Computed values

dissociation of SiHCl3* into SiHCl2* and Cl* on the Si-terminated (112) surface of tetragonal MoSi2 precovered with 16.9 Si/nm², 1.24 nm² cell by harmonic transition-state theory on optB88-vdW//rev-vdW-DF2 (remark: the same calculation in rev-vdW-DF2 missed its lab check on clean surfaces' barriers; the layer has a lower arrangement that the search missed; the surface itself rearranges; counts from the reactant's rearranged layer; the top may be too high, as its layer is in a higher form than the reactant's) -> log10 of the reactive uptake coefficient per gas-surface collision at T = 300 °C -4.8
HCOOH* dissociation to CHOH* + O* on CO/Mo(110) with 10.7 CO species/nm², 1.12 nm² cell by harmonic transition-state theory on RPBE//rev-vdW-DF2 (remark: any barrier to entering the layer is left out) -> log₁₀ of the reaction probability per gas-surface collision at 300 °C, without blocking by the layer -22.8
MoN (molybdenum nitride) in Pnma, no. 62, V_N–B complex by RPBE on rescaled r2SCAN geometries (remark: not checked against measurements) -> common logarithm of the vacancy content per matrix atom that puts half of the B in B–vacancy complexes at 100 °C -54.2, common logarithm of the vacancy content per matrix atom that puts half of the B in B–vacancy complexes at 400 °C -30.0, common logarithm of the vacancy content per matrix atom that puts half of the B in B–vacancy complexes at 800 °C -18.8
the aqueous cleavage of the Si-O bond of Si(OPO(OH)2)(OSiH3)2-OSiH3 (a cluster model of SiO2) by water (helped by H3PO4), 3 further explicit waters, etchant at 1 mol/L, associative path by PBE0-D3(BJ)/SMD//B3LYP-D4 (remark: this method missed its lab check) -> relative free energy of the product complex (PC) at 25 °C, with the sum of the isolated reactants set to zero -2.2 kJ/mol
amorphous In-Zn oxide (In:Zn = 1:2), O atom (neighbours In at 2.04 Å (which has 5 O), Zn at 2.07 Å (5 O), In at 2.09 Å (6 O)), defect-free, quenched sample 1, 1 eV broadening, energy scale calibrated to ZnO's measured peak by LAK with a full core hole on r2SCAN geometries (remark: such values missed their lab check; a learned potential made the glass) -> O K-edge absorption threshold (taken at a cross-section of 0.25 Mb) 530.95 eV, normalized first moment of the O K-edge XAS spectrum over 528–548 eV 538.24 eV, oxygen K-edge absorption peak energy (1st of 3 peaks) 533.0 eV, energy of the 2nd of 3 peaks in the O K-edge XANES 534.9 eV, energy of the 3rd of 3 absorption maxima at the oxygen K edge 540.5 eV
initially bare TiN(100), then modified (added H: 22.4 per nm²), recoil ejection of NH3 from the surface, kick along the outward normal to the group NH3 as a whole, which has 1 N-Ti bond to the surface and whose N lies 0.64 Å below the highest atom, 0.71 nm² cell at 0 K, one trajectory after a recoil of 1.163 eV by r2SCAN molecular dynamics (remark: may be off, as the trajectory didn't conserve energy well) -> NH3 displacement along the outward normal at t = 14.8 fs 0.50 Å, NH3 displacement along the outward normal at t = 34.3 fs 1.01 Å, NH3 displacement along the outward normal at t = 59.8 fs 1.52 Å, NH3 displacement along the outward normal at t = 88.3 fs 2.00 Å, NH3 displacement along the outward normal at t = 119.8 fs 2.51 Å
GaAs (gallium arsenide), (H_i–S_As) defect complex, net spin 0 μB at charge +2 and 1 μB at charge +1, in a metastable form at charge +1 by DFT (r2SCAN) (remark: one charge is never the lowest (negative U); the pair isn't bound at some charges; from an extrapolated curve; such barriers missed their lab check, and real ones can be far lower) -> height of the crossing point above the initial-state minimum in the configuration coordinate diagram, electron capture at q = +2 0.00 eV, nonradiative electron capture barrier in the Marcus approximation, charge state +2 before capture 0.00 eV, non-radiative hole-capture barrier by Marcus theory, starting from charge state +1 0.09 eV
substrate-free ZrO2 film 6 cation layers thick, cut parallel to the (101) plane of the tetragonal P42/nmc crystal, indexed on a 3.6 × 3.6 × 5.2 Å cell, 1×2 cell, bare, doped with 2 La for Zr and 1 O vacancy per 91 Å² cell, dopants in the outermost cation layer by one-shot HSE06 on r2SCAN+rVV10 orbitals and geometries (remark: not checked against measurements; the k-mesh can miss a band edge) -> IP (surface near the dopants) 7.39 eV, ionisation energy of the far face 8.06 eV, electron affinity (EA) at the face closest to the dopants 1.66 eV, electron affinity of the far surface 2.33 eV, calculated band gap (counting any surface states) 5.7 eV
dissociative (e,2e) reaction of gas-phase BH2(NiPr2) leading to neutral BH(NiPr2) and the H⁺ ion by CCSD(T)//ωB97X-D3(BJ) (remark: not checked against measurements) -> thermochemical reaction threshold ΔE(0 K) 18.10 eV
Si2H6 adsorbed on Si-terminated TaSi2(10-12) precovered with 7.9 CH3O per nm², 1.53 nm² cell by optB88-vdW//rev-vdW-DF2 (remark: the same calculation in rev-vdW-DF2 missed its lab check on clean surfaces; the surface itself rearranges; the layer rearranges into a lower form than its reference; an adsorbed state may be short-lived; it may split as it lands; the layer has a lower arrangement that the search missed; the search may have missed a lower arrangement of the layer; may include a further rebuilding of the surface) -> E_ads (negative if bound) -0.42 eV
monoclinic ZrO2, (Nb_Zr–La_Zr) defect complex, charge -1, spin 1/2, about C1 symmetry, nucleus: Nb with 7 O at 1.98 to 2.29 Å, part of the defect and with the most spin by r2SCAN on HSE06 geometries (remark: not checked against measurements) -> ⁹³Nb quadrupolar coupling constant (C_Q) -106 MHz
Ga3AlP4 in P-43m, Ti on Ga's site, an ordered alloy by DD-RSH-CAM (remark: this method missed its lab check on levels) -> emission FWHM at 300 K for hole capture in charge state -1 0.22 eV
N on Si's site with added H near the interface of pseudomorphic Si0.75Ge0.25 on Si(001), 3.1 Å into the Si0.75Ge0.25 from interface 1 by hybrid DFT (HSE06) (remark: one site in one model; not checked against measurements) -> binding energy of H relative to an interstitial H 8.3 Å into the Si0.75Ge0.25, E_F at the VBM of Si0.75Ge0.25 (positive = bound) 1.69 eV, E_b (positive = bound) vs. H_i at 8.3 Å depth in Si0.75Ge0.25, E_F = (E_V + E_C)/2 of Si0.75Ge0.25 2.25 eV, H trapping energy relative to the H interstitial 8.3 Å into Si0.75Ge0.25 (positive = bound), E_F = E_C of Si0.75Ge0.25 1.48 eV
MeOH adsorbed on GaN(10-10), with one F on each top Ga and one H on each top N, coverage 1.01 per nm², intact by r2SCAN+rVV10 -> net QTAIM charge of the adsorbate 0.04 e, adsorbate-induced shift of the vacuum level -0.63 eV
Ti(N(CH3)2)2Cl2 adsorbed on Al-terminated γ-TiAl(110) precovered with 7.3 CH3 per nm², 1.37 nm² cell by rev-vdW-DF2 (remark: the surface itself rearranges; the layer rearranges into a lower form than its reference; an adsorbed state may be short-lived) -> maximum Ti-N bond length within the adsorbate 1.88 Å, maximum C-N bond length within the adsorbate 1.46 Å, maximum Ti-Cl bond length within the adsorbate 2.25 Å
gaseous OsMe2, name: dimethylosmium by binary-encounter-Bethe (BEB) theory on G0W0 levels//ωB97X-D3(BJ) (remark: not checked against measurements) -> Maxwellian electron-impact ionization rate coefficient at T_e = 2 eV 1.3e-15 m³/s, Maxwellian electron-impact ionization rate coefficient at T_e = 3 eV 6.8e-15 m³/s, Maxwellian electron-impact ionization rate coefficient at T_e = 5 eV 3.2e-14 m³/s, Maxwellian electron-impact ionization rate coefficient at T_e = 10 eV 1.3e-13 m³/s